Q: What does a mean-field microkinetic model on rev-vdW-DF2 (worse than guessing on published processes) give for Ti(CH$_3$)Cl$_3$/Al(C$_2$H$_5$)$_3$ thermal ALD of Al$_3$Ti (Ti(CH$_3$)Cl$_3$ dosed first) on Al-terminated Al$_3$Ti(110) (doses: 10 Pa for 2 s then 100 Pa for 10 s, with 5 s purges) (remark: this model missed its lab check; growth from the precursor alone may be false; the model has no sink for the precursor's carbon, so any that stays limits growth; saturation is unsure, as dense layers rebuild the surface; self-limited growth, off the film's composition, with solid TiC favoured)?
A: The net number of Al atoms deposited per unit area per cycle at 200 °C is 0.11 atoms/nm², the net number of Ti atoms deposited per unit area per cycle at 200 °C is 0.31 atoms/nm², the net number of Al atoms deposited per unit area per cycle at 300 °C is 12 atoms/nm² and the net number of Ti atoms deposited per unit area per cycle at 300 °C is 27 atoms/nm².

Q: What does rev-vdW-DF2 give for the reaction Ni(CH2CHCH2)(Cp)* → Ni(CH2CHCH)(Cp)* + H* on Ni/Si-terminated NiSi(111) precovered with 1.9 (Cp) per nm² (1.54 nm² cell) (remark: this method missed its lab check on clean surfaces' barriers)?
A: The activation energy from the adsorbed reactant is 0.84 eV and the apparent activation barrier, referenced to the gas-phase reactant is -1.13 eV.